Simulation summary

* zinc-blende InP in F-43m, -2% uniaxial strain along [111]: PET-MAD-S 1.6+D3(BJ) (machine-learned potential) total energy per atom referenced to zero strain 3.146 meV atom⁻¹, uniaxial stress (tension positive) -2.010 GPa
* 21R-CSi, under biaxial strain of +1.5% in the (11-20) plane, other dimensions fixed: EDIP (force field) total energy per atom referenced to zero strain 8.068 meV atom⁻¹, mean biaxial stress (tension positive) 8.161 GPa
* zinc-blende CHf, -1.2% [111] uniaxial strain: rev-vdW-DF2 total energy per atom referenced to zero strain 1.066 meV atom⁻¹, uniaxial stress (tension positive) -1.749 GPa
* Mg3O4Zn in Cmmm, (001) plane strained biaxially by -3%: MACE-MPA-0 (machine-learned potential) total energy per atom referenced to zero strain 19.23 meV atom⁻¹, mean biaxial stress (tension positive) -10.89 GPa
* AsCoO3 in R3c, (0001) plane strained biaxially by +1%: MACE-MPA-0 (machine-learned potential) (remark: doubtful: it relaxed to a cell whose proportions differ from the given one's by over 8%) total energy per atom referenced to zero strain 1.600 meV atom⁻¹, mean biaxial stress (tension positive) 1.810 GPa
* GeSn3 in C2/c, under biaxial strain of -3.6% in the (001) plane, other dimensions fixed: PBEsol (remark: doubtful) total energy per atom referenced to zero strain 30.43 meV atom⁻¹
* alpha-N4Si3 in P31c, (0001) plane strained biaxially by +0.5%: PBE total energy per atom referenced to zero strain 0.731 meV atom⁻¹, mean biaxial stress (tension positive) 2.347 GPa
* AlGaIn2O6 in R3, (0001) plane strained biaxially by +1.2%: SevenNet-l3i5 (machine-learned potential) total energy per atom referenced to zero strain 3.797 meV atom⁻¹, mean biaxial stress (tension positive) 4.449 GPa